DFT results

Q: What does r²SCAN give for ZrMnAl5 [No. 123]?
A: The N_4d(EF) of Zr in states/(eV·Zr atom) is 0.55, the N_3d(EF) of Mn in states/(eV·Mn atom) is 0.62 and the N_3p(EF) of Al in states/(eV·Al atom) is 0.14.

Q: What does r²SCAN give for La3In3Al2 [No. 63]?
A: The N_5d(EF) of La in states/(eV·La atom) is 0.52, the N_4f(EF) of La in states/(eV·La atom) is 0.044, the N_5s(EF) of In in states/(eV·In atom) is 0.022, the N_5p(EF) of In in states/(eV·In atom) is 0.16 and the N_3p(EF) of Al in states/(eV·Al atom) is 0.12.